compound & system & method & remark & result \\
\hline
bare (0001) surface of α-Al2O3 & C atom (bonded to 3 H and O; one of 4 alike) of intact adsorbed Ti(OMe)4, adsorbed at an areal density of 0.73/nm² & r²SCAN+rVV10 & - & bond distance R(C–H) 1.09 Å; bond distance R(C–O) 1.43 Å; height relative to the topmost heavy atom of the surface before adsorption 2.9 Å \\
hydroxylated monoclinic HfO2(-111), with 2.3 terminal OH, 2.3 bridging OH and 2.3 H2O per nm² & C atom (bonded to H and 2 C) of intact adsorbed acetylacetone (enol), coverage 0.76 per nm² & r²SCAN+rVV10 & at best metastable, as a reacted form is lower & bond distance R(C–H) 1.08 Å; C-C bond length (min) 1.37 Å; longest C-C bond distance 1.42 Å; height relative to the topmost heavy atom of the surface before adsorption 2.4 Å \\